DFT (r2SCAN) run on monoclinic Hf₅Sc₂La₃N₁₀ (No. 12), non-spin-polarized finished: calculated band gap Eg = 0.00 eV
DFT (r2SCAN) run on rhombohedral Al₂NiSe (No. 166) finished: mass per unit volume = 4.42 g cm⁻³, signed distance to the hull of all other phases (positive above) = 200 meV per atom, E_coh per atom = 4.19 eV atom⁻¹, DOS at the Fermi level = 0.46 per eV per atom
r2SCAN+rVV10 run on NiNb3F18 (P-1) finished: atomic volume = 12.9 A^3/atom
DFT (r2SCAN) run on hexagonal Sn₂RuSc₆ (No. 189) finished: mass per unit volume = 4.98 g cm⁻³, signed distance to the hull of all other phases (positive above) = 32 meV per atom, E_coh per atom = 4.69 eV atom⁻¹, DOS at the Fermi level = 0.46 per eV per atom